B4C [Cm], H_i center / DFT (r2SCAN) / nearest-neighbour distance dNN of H (neighbour: B), charge +1 1.25 Å / nearest-neighbour distance dNN of H (neighbour: B), charge -1 1.16 Å
Al7BN8 [Cm], H_N center, ordered alloy, 2a site coordinated by 1 B and 3 Al at an average distance of 1.83 Å / hybrid DFT (HSE06) / nearest-neighbour distance dNN of H (neighbour: B), charge -2 1.20 Å / off-center displacement of H (charge state -2) 0.77 Å
h-BN [P63/mmc], H_N center / DD-RSH-CAM / nearest-neighbour distance dNN of H (neighbour: B), charge +2 1.45 Å / off-center displacement of H (charge state +2) 0.27 Å / nearest-neighbour distance dNN of H (neighbour: B), charge 0 1.17 Å / off-center displacement of H (charge state 0) 1.43 Å / nearest-neighbour distance dNN of H (neighbour: B), charge -1 1.16 Å / off-center displacement of H (charge state -1) 1.46 Å